{"compound": "Sn3Ge3Si", "space_group": "Imm2", "system": "neutral Si interstitial, 28-atom cell, from the pure elements", "method": "HSE", "remark": "doubtful: it includes the strain energy of another functional's geometry", "formation energy E_f [eV]": 2.58}